We ran r²SCAN+rVV10 on Bi2SbTe [R-3m] and found that its formation enthalpy is -0.04 eV per atom. When LiAg2Sb [Cmcm] is calculated with r2SCAN, the density is 7.71 g/cm3, the energy relative to the most stable decomposition products is 42 meV per atom, the E_coh per atom is 2.68 eV per atom and the DOS at E_F is 0.21 per eV per atom. We ran r2SCAN on Ru4AlSi3 [P4/mmm] and found that its bulk modulus is 265 GPa. We ran r2SCAN on the (01-13) surface of Ta6Mo2FeBe3 [P-3m1] and found that its surface energy γ is 2.74 J/m². When CaCuO2 [Cmmm] is calculated with r²SCAN+U, the net magnetic moment μ is 0.00 μ_B/atom. When the (11-20) surface of LaBi2Te4I [P3m1] is calculated with r²SCAN+rVV10, the surface energy γ is 0.56 J/m². When Ga2Al2GeO8 [C2/m] is calculated with HSE06, the calculated band gap is 4.97 eV. When Cs4Te3S3 [P1] (start: r²SCAN) is calculated with GW (G0W0@r²SCAN), the calculated band gap is 2.29 eV.